Q: What does DFT-PBEsol give for Rh<sub>Al</sub> in L12 trinickel aluminide (1 of 8 replaced)?
A: The substitution energy is 2.15 eV.

Task: estimate the DFT (LDA) result for Mg<sub>In</sub> (next to 9 In) in Co-In compound CoIn<sub>8</sub> (space group P31m) (1 of 24 replaced) (remark: doubtful: it includes the strain energy of another functional's geometry).
Answer: substitution energy -0.04 eV

Task: estimate the DFT-r2SCAN result for Sc<sub>Nb</sub> in lithium orthoniobate (space group I-43m) (1 of 4 replaced).
Answer: substitution energy 4.16 eV

Q: What does N12 give for Fe substituting for Cu in LaScCu4 (space group Cmmm) (1 in 16) (remark: doubtful: it includes the strain energy of another functional's geometry)?
A: The substitution energy is 0.93 eV.

Q: What does r²SCAN+SOC give for Ag<sub>Zn</sub> (site 3 of 3) in Ca<sub>2</sub>Zn<sub>4</sub>Ga<sub>3</sub>Si (calcium zinc gallium silicide) (space group P-4m2) (1 of 12 replaced) (remark: doubtful: it includes the strain energy of another functional's geometry)?
A: The substitution energy is 0.26 eV.

Q: What does DFT-PBEsol give for Al<sub>Hg</sub> in BeHg<sub>3</sub>Te<sub>4</sub> (beryllium mercury telluride) (space group P-43m) (1 of 12 replaced) (remark: doubtful: two programs disagree under PBEsol)?
A: The substitution energy is -0.29 eV.

Q: What does DFT-r2SCAN give for S<sub>Te</sub> (site 1 of 3) in ordered Hg<sub>0.25</sub>Zn<sub>0.75</sub>Te (space group Pmn2<sub>1</sub>) (1 of 16 replaced)?
A: The substitution energy is -0.33 eV.

Task: estimate the optPBE-vdW result for Mg<sub>Au</sub> in Ca-Au-Bi compound CaAuBi (space group Cmc2<sub>1</sub>) (1 of 8 replaced) (remark: doubtful: it includes the strain energy of another functional's geometry).
Answer: substitution energy 0.56 eV

Q: What does optB86b-vdW give for P<sub>As</sub> in ScAsTe (space group P4/nmm) (1 of 8 replaced) (remark: doubtful: it includes the strain energy of another functional's geometry)?
A: The substitution energy is 0.09 eV.

Q: What does DFT-r2SCAN give for K<sub>Bi</sub> (site 2 of 2) in rhombohedral barium bismuthate (1 of 8 replaced)?
A: The substitution energy is 0.83 eV.

Task: estimate the r²SCAN+rVV10 result for Mn<sub>Zn</sub> (site 3 of 4) in Cd<sub>3</sub>Zn<sub>4</sub>O<sub>7</sub> (cadmium zinc oxide) (space group Cm) (1 of 12 replaced).
Answer: substitution energy -0.61 eV

Q: What does DFT-PBEsol give for Ga substituting for Si (9-fold site) in La5Si3O (space group Fmmm) (1 in 12)?
A: The substitution energy is 0.52 eV.

Q: What does BEEF-vdW give for Sb<sub>P</sub> in YRu<sub>4</sub>P<sub>12</sub> (yttrium ruthenium phosphide) (space group Im-3) (1 of 24 replaced) (remark: doubtful: it includes the strain energy of another functional's geometry)?
A: The substitution energy is 1.28 eV.

Q: What does MS1 give for Bi<sub>Sn</sub> in ordered Sn<sub>0.125</sub>Si<sub>0.375</sub>Ge<sub>0.5</sub> (space group Fmm2) (1 of 4 replaced) (remark: doubtful: it includes the strain energy of another functional's geometry)?
A: The substitution energy is 1.10 eV.

Q: What does vdW-DF2 give for Ga<sub>Zn</sub> in Ti<sub>3</sub>Zn<sub>2</sub>O (titanium zinc oxide) (space group P4<sub>1</sub>32) (1 of 8 replaced) (remark: doubtful: it includes the strain energy of another functional's geometry)?
A: The substitution energy is -0.36 eV.

Task: estimate the r²SCAN+rVV10 result for Co<sub>Pt</sub> in Ru-Pt-Al compound RuPt<sub>2</sub>Al<sub>4</sub> (space group R-3m) (1 of 8 replaced) (remark: doubtful).
Answer: substitution energy 2.16 eV

Task: estimate the PET-OMat-S (machine-learned potential) result for I<sub>Se</sub> (3-fold site) in Chevrel-phase Mo<sub>3</sub>Se<sub>4</sub> (1 of 16 replaced).
Answer: substitution energy 0.10 eV

Task: estimate the r²SCAN+D3(BJ)-ATM result for Te<sub>Se</sub> in SnHf<sub>2</sub>S<sub>4</sub>Se<sub>2</sub> (space group P-3m1) (1 of 8 replaced).
Answer: substitution energy 0.78 eV

Task: estimate the HSE06+D3(BJ) result for I<sub>Te</sub> in VSiTe (space group P4/nmm) (1 of 8 replaced).
Answer: substitution energy 0.27 eV

Task: estimate the N12 result for Se<sub>As</sub> in RbNaPtAs<sub>2</sub> (rubidium sodium platinum arsenide) (space group Cmcm) (1 of 16 replaced).
Answer: substitution energy -0.11 eV

Q: What does DFT-r2SCAN give for Y substituting for Ti in delta′-Ti2N (space group I41/amd) (1 in 20)?
A: The substitution energy is 1.54 eV.

Task: estimate the vdW-DF-C09 result for Bi<sub>Ni</sub> in NiB<sub>2</sub>SiO<sub>6</sub> (space group R-3) (1 of 7 replaced) (remark: doubtful: it includes the strain energy of another functional's geometry).
Answer: substitution energy 1.66 eV

Task: estimate the DFT (LDA) result for As<sub>Se</sub> (site 1 of 3) in ZrSn<sub>3</sub>Se<sub>8</sub> (zirconium tin selenide) (space group P2/m) (1 of 16 replaced) (remark: doubtful: it includes the strain energy of another functional's geometry).
Answer: substitution energy 1.37 eV

Q: What does r²SCAN+D3(BJ) give for Mo<sub>Hf</sub> in cotunnite hafnium dioxide (1 of 8 replaced)?
A: The substitution energy is 6.20 eV.